DFT-r2SCAN predicts that Ba2 Cd2 Cu2 S5 (space group #12) has a CBM effective mass of 0.27 mₑ.
HSE06+D3(BJ) gives ordered W₀.₄Mo₀.₆S₁.₈Se₀.₂ (space group #8) a CBM effective mass of 0.60 mₑ.
rev-vdW-DF2 gives Ba1 O4 Pb3 (space group #6) a CBM effective mass of 0.39 mₑ.
rVV10 gives an ultrathin sheet of S1 Te1 W1 (space group #44) (thickness of 2 layers) a CBM effective mass of 0.47 mₑ.
DFT-r2SCAN predicts that F1 O4 V1 Zr1 (space group #12) has a CBM effective mass of 1.61 mₑ.
DFT-r2SCAN predicts that Ir1 O6 Po1 Rb1 (space group #149) (remark: doubtful) has a CBM effective mass of 1.19 mₑ.
vdW-DF-cx predicts that Ga2 In1 Te3 (space group #12) has a CBM effective mass of 0.22 mₑ.
DFT-PBEsol predicts that Ag3 Na1 Ra2 S8 Si2 (space group #3) has a CBM effective mass of 0.24 mₑ.
DFT-r2SCAN gives Cs4PbGe3Sb4 (space group Cm) a CBM effective mass of 0.19 mₑ.
DFT-PBEsol gives Cd3 Pb4 S3 Se4 (space group #8) (remark: doubtful: the gap is so narrow that the bands may be inverted) a CBM effective mass of 0.25 mₑ.
PBEsol+D3(BJ) predicts that Cu2 Mg1 S2 Se1 Si1 Te1 (space group #8) has a CBM effective mass of 0.27 mₑ.
r²SCAN+D3(BJ) gives Ag1 Ga1 P2 S1 Se5 (space group #1) a CBM effective mass of 0.24 mₑ.
DFT (LDA) predicts that an ultrathin sheet of Ge1 Se1 Te3 Zr1 (space group #36) (1 ML) has a CBM effective mass of 0.43 mₑ.
DFT-r2SCAN predicts that ordered In₀.₈Ga₀.₂P₀.₄As₀.₆ (space group #5) has a CBM effective mass of 0.04 mₑ.
MS0 predicts that B2 Ga2 In1 N5 (space group #1) has a CBM effective mass of 0.29 mₑ.
DFT (LDA) predicts that As1 O8 V1 Y2 (space group #119) has a CBM effective mass of 1.98 mₑ.
DFT-PBEsol gives Cs2 Ni1 Pt2 Se4 (space group #69) a CBM effective mass of 1.29 mₑ.
mTASK predicts that Cs3KNa2P3H3 (space group R3) has a CBM effective mass of 0.65 mₑ.
MGGAC gives C1 Ge10 Si1 Sn4 (space group #1) (remark: doubtful: the gap is so narrow that the bands may be inverted) a CBM effective mass of 0.07 mₑ.
rev-vdW-DF2 predicts that Cd1 Na2 Se4 Si1 (space group #82) has a CBM effective mass of 0.22 mₑ.
HISS gives Cd1 Ge1 O6 Te1 (space group #149) a CBM effective mass of 0.32 mₑ.
DFT-PBEsol gives In2 S2 Se2 Zn1 (space group #35) a CBM effective mass of 0.14 mₑ.
BEEF-vdW gives Ge1 O1 Se2 Sr1 (space group #19) a CBM effective mass of 0.34 mₑ.
HSE06+D3 gives a sheet of HfZr3Se8 (space group R-3m) (1 layer) a CBM effective mass of 0.35 mₑ.
rVV10 predicts that Mo3 S2 Se1 Te3 (space group #8) (remark: doubtful) has a CBM effective mass of 0.63 mₑ.
DFT-HSE06 gives AlIn3PAsSb2 (space group Amm2) a CBM effective mass of 0.06 mₑ.
r²SCAN+D3(BJ) gives S1 Se1 W1 (space group #62) (remark: doubtful) a CBM effective mass of 0.53 mₑ.
DFT-r2SCAN gives ordered Mg₀.₄Cd₀.₆Se₀.₂Te₀.₈ (space group #160) a CBM effective mass of 0.14 mₑ.
TASK gives O4 Sc1 Ta1 (space group #10) (remark: doubtful) a CBM effective mass of 1.59 mₑ.
PBEsol+D3(BJ) predicts that As1 K2 P1 Si1 (space group #46) has a CBM effective mass of 0.77 mₑ.
r²SCAN+rVV10 predicts that Bi1 O6 Pb2 Sc1 (space group #14) (remark: doubtful) has a CBM effective mass of 0.55 mₑ.
DFT-r2SCAN predicts that AuAlSe2 (space group I-42d) has a CBM effective mass of 0.09 mₑ.